DFT results

At the a collision-limit estimate on PBE0-D3(BJ) level, the gas-phase reaction CoI(CO)4 → CoI(CO)3 + CO (remark: not checked against measurements; a ground state's spin is unsure; at the collision or kT/h limit) shows a log₁₀ of the upper-bound high-pressure-limit rate coefficient in s⁻¹ at 200 °C of 13.0, a log₁₀ of the upper-bound high-pressure-limit rate coefficient in s⁻¹ at 300 °C of 13.1 and a log₁₀ of the upper-bound high-pressure-limit rate coefficient in s⁻¹ at 400 °C of 13.1.

According to DD-PBE0 on HSE06 geometries, a defect pair of N-site F and a Ga vacancy in GaN (charge +1, spin 1, about Cs symmetry, nucleus: Ga with 4 N at 1.93 to 1.95 Å, 1.93 Å from the atom with the most spin, mean of 2 alike) (remark: the ground state is unsure) has a ⁶⁹Ga quadrupolar coupling constant C_Q of 11.3 MHz and a ∫(ρ↑ − ρ↓) dV over the atom's Voronoi cell of -0.005 electrons.

According to HSE06 (partly with r2SCAN force constants) + T-matrix and Boltzmann transport, B-site Ga in cubic BAs (space group No. 216) (neutral) (remark: the same calculation in r2SCAN missed its lab check) has a phononic thermal conductivity at 300 K with 1 × 10¹⁷ defects per cubic centimeter of 1590 W/mK, a lattice component of the thermal conductivity at 300 K with 1 × 10¹⁸ defects per cm³ of 1340 W/mK, a phonon thermal conductivity at 300 K and a defect density of 1 × 10¹⁹ cm⁻³ of 632 W/mK, a k_ph (300 K, defect conc. 1e20 cm⁻³) of 183 W/mK and a phonon heat conductivity for 1 × 10²¹ defects per cubic centimeter at 300 K of 63.6 W/mK.

According to transition-state theory on rev-vdW-DF2//r2SCAN+rVV10, AlCl3 adsorbed on a full inhibitor layer of (dimethylamino)trimethylsilane (bound by SiMe3(NMe2) → SiC5H14N* + ½ H2; 1.9 per nm²), less one molecule per cell, on clean (0001) facet of Ru (1.57 nm² cell) (remark: not checked against measurements; with estimated vibrations) has an E_a(molecular desorption, 250 °C) in the Arrhenius rate law of 2.54 eV, a decadic logarithm of the molecular desorption rate constant in s⁻¹ at 150 °C of -13.2, a decadic logarithm of the molecular desorption rate constant in s⁻¹ at 250 °C of -7.4 and a decadic logarithm of the molecular desorption rate constant in s⁻¹ at 350 °C of -3.5.